Computed values

monoclinic Y4Zr2As5P (space group Cm) | DFT-LDA (remark: doubtful: it includes the strain energy of another functional's geometry) | formation enthalpy -1.5 eV/atom
CaMgAg4 (space group F-43m), Au substituting for Mg, 1 in 4 | HSE06 hybrid DFT (remark: doubtful: it includes the strain energy of another functional's geometry) | energy of substitution -0.2 eV